Computed values

A neutral La vacancy in LaYP2 in P4/mmm (32-atom cell, from the pure elements) was studied in PET-OMat-S (machine-learned potential), where its E_f equals 6.61 eV.
Within LDA, a neutral P interstitial in In2Ga3P4As in Imm2 (30-atom cell, from the pure elements) (remark: doubtful: it includes the strain energy of another functional's geometry) is found to have an E_f of 2.41 eV.
Within r2SCAN+rVV10, a neutral Co-on-Fe antisite (site 1 of 2) in ZrFeCo2 in C2/m (36-atom cell, from the pure elements) (remark: doubtful: it includes the strain energy of another functional's geometry) is found to have an E_f of 0.15 eV.
Within HSE06, a neutral cobalt vacancy in Ta2CoAl3 in P63/mmc (36-atom host supercell, chemical potentials taken from the elemental phases) (remark: doubtful: it includes the strain energy of another functional's geometry) is found to have an E_f of 1.63 eV.
Within PBEsol, neutral ruthenium on the aluminum site in TiNb2Ru4Al in R-3m (32-atom host supercell, chemical potentials taken from the elemental phases) is found to have an E_f of 2.61 eV.
Within PBEsol, neutral sulfur on the chlorine site (next to 2 Gd) in Gd2SCl4 in C2/c (28-atom host supercell, chemical potentials taken from the elemental phases) is found to have an E_f of 2.67 eV.
Neutral antimony on the phosphorus site in In2Ga2PSb3 in Amm2 (32-atom host supercell, chemical potentials taken from the elemental phases) was studied in SCAN (remark: doubtful: it includes the strain energy of another functional's geometry), where its E_f equals -0.07 eV.
A neutral Mn interstitial in MnI4 in P-1 (30-atom cell, Mn-rich) was studied in PET-OMat-S (machine-learned potential) (remark: doubtful: it includes the strain energy of another functional's geometry), where its E_f equals -1.33 eV.
Within LDA, a neutral lithium interstitial defect in SrZrTeO6 in P312 (27-atom host supercell, chemical potentials taken from the elemental phases) (remark: doubtful: it includes the strain energy of another functional's geometry) is found to have an E_f of -1.87 eV.
A neutral titanium vacancy (8-fold site) in Ti2Ge in P4/nmm (supercell size: 24 atoms, chemical potential limit: Ti-rich) was studied in PBEsol, where its E_f equals 1.66 eV.
Within LDA, a neutral copper vacancy in LaCu4Al8 in Immm (26-atom host supercell, chemical potentials taken from the elemental phases) (remark: doubtful: it includes the strain energy of another functional's geometry) is found to have an E_f of 1.08 eV.
A neutral tungsten vacancy in WMoSSe3 in P21/m (24-atom host supercell, chemical potentials taken from the elemental phases) was studied in HSE06+D3(BJ) (remark: doubtful: it includes the strain energy of another functional's geometry), where its E_f equals 5.66 eV.
Within r2SCAN, a neutral manganese vacancy in Nb2CrMn in Fm-3m (32-atom host supercell, chemical potentials taken from the elemental phases) (remark: doubtful) is found to have an E_f of 2.17 eV.
A neutral Pt-on-La antisite in LaPt4Zn2Al in R-3m (32-atom cell, from the pure elements) was studied in optPBE-vdW (remark: doubtful: it includes the strain energy of another functional's geometry), where its E_f equals 3.53 eV.
A neutral gold vacancy in Ca2Ir3AuGe4 in P-4m2 (40-atom host supercell, chemical potentials taken from the elemental phases) was studied in HSE06 (remark: doubtful: it includes the strain energy of another functional's geometry), where its E_f equals -0.09 eV.
A neutral tin vacancy (site 1 of 6) in Sn6Ge9Si in Cm (32-atom host supercell, chemical potentials taken from the elemental phases) was studied in PBEsol (remark: doubtful: it relaxed to a cell whose proportions differ from the given one's by over 8%), where its E_f equals 0.94 eV.
A neutral Mg vacancy (12-fold site) in CaMg8Al4 in C2/m (26-atom cell, from the pure elements) was studied in LAK (remark: doubtful: it includes the strain energy of another functional's geometry), where its E_f equals 0.96 eV.
Within r2SCAN, neutral vanadium on the zirconium site in ZrVMn4 in F-43m (24-atom host supercell, chemical potentials taken from the elemental phases) (remark: doubtful) is found to have an E_f of 0.64 eV.
Within PBEsol, a neutral indium self-interstitial in Ca2Au3InAl4 in P-4m2 (30-atom host supercell, chemical potentials taken from the elemental phases) is found to have an E_f of 1.30 eV.
A neutral Al interstitial in La2Ir3PdAl4 in P-4m2 (40-atom cell, from the pure elements) was studied in HSE06 (remark: doubtful: it includes the strain energy of another functional's geometry), where its E_f equals 2.27 eV.
A neutral palladium vacancy in PtPdNi2 in Cm (36-atom host supercell, chemical potentials taken from the elemental phases) was studied in PET-OMat-S (machine-learned potential), where its E_f equals 1.44 eV.
A neutral zinc vacancy in a sheet of CdZn2Se3 (36-atom host supercell, chemical potentials taken from the elemental phases) was studied in HSE06 (remark: doubtful: it includes the strain energy of another functional's geometry), where its E_f equals 3.42 eV.
Within MS-B86bl, a neutral tin self-interstitial in MgTl2SnTe4 in I-42m (32-atom host supercell, chemical potentials taken from the elemental phases) (remark: doubtful: it includes the strain energy of another functional's geometry) is found to have an E_f of 1.78 eV.
Within PBEsol, neutral tin on the arsenic site in AuSnAs in P1 (36-atom host supercell, chemical potentials taken from the elemental phases) is found to have an E_f of 0.32 eV.
A neutral hafnium vacancy in HfGe3O8 in P2/m (48-atom host supercell, chemical potentials taken from the elemental phases) was studied in MACE-MPA-0 (machine-learned potential), where its E_f equals 14.60 eV.
Within LDA, a neutral germanium vacancy in Ni3GeSi2 in P21/m (24-atom host supercell, chemical potentials taken from the elemental phases) (remark: doubtful: it includes the strain energy of another functional's geometry) is found to have an E_f of 1.50 eV.
Within PBEsol, a neutral boron vacancy in MgB2S4 in I4/m (56-atom host supercell, chemical potentials taken from the elemental phases) (remark: doubtful) is found to have an E_f of 3.81 eV.
A neutral H interstitial in SnGe in Cm (36-atom cell, Ge-rich) was studied in r2SCAN, where its E_f equals 1.26 eV.
Within SevenNet-l3i5 (machine-learned potential), a neutral H interstitial in Sr3P2 in P-3m1 (30-atom cell, P-rich) is found to have an E_f of 0.01 eV.
A neutral barium vacancy in Ba2RuH6 in Fm-3m (36-atom host supercell, chemical potentials taken from the elemental phases) was studied in MACE-MPA-0 (machine-learned potential), where its E_f equals 4.13 eV.
Within PBEsol, a neutral Sn vacancy in CuSnBiSe3 in P21/m (24-atom cell, from the pure elements) is found to have an E_f of 1.04 eV.
Within LDA, a neutral lithium interstitial defect in Ge3Si3N8 in P3 (28-atom host supercell, chemical potentials taken from the elemental phases) (remark: doubtful: it includes the strain energy of another functional's geometry) is found to have an E_f of 0.70 eV.